| Crystal | Symmetry | Case | Functional | Energy relative to the unstrained structure [meV/atom] | Average of the two in-plane principal stresses (tension taken as positive) [GPa] |
|---|---|---|---|---|---|
| InTe (indium(II) telluride) | I4/mcm | +3% biaxial strain in the (001) plane | r2SCAN | 7.372 | 1.114 |